r²SCAN ΔSCF on r²SCAN+rVV10 geometries predicts that a surface Zr atom (bonded to 6 O, and to O of the adsorbate; 1.2 Å below the adsorbate-free surface's top heavy atom) beside intact adsorbed benzaldehyde on hydroxylated monoclinic ZrO₂(1̄11) surface (4.5 bridging OH/nm²) (coverage = 0.75/nm2) (remark: its lab check passed, but had no case like this; a bond of the surface opens; less sure for a transition metal in a compound) has a ΔBE(Zr 3d5/2) vs. the substrate peak of 0.18 eV, an initial-state contribution to the substrate-referenced zirconium 3d5/2 binding-energy shift of 0.09 eV and a final-state contribution to the Zr 3d5/2 core-level shift relative to the substrate peak of 0.09 eV.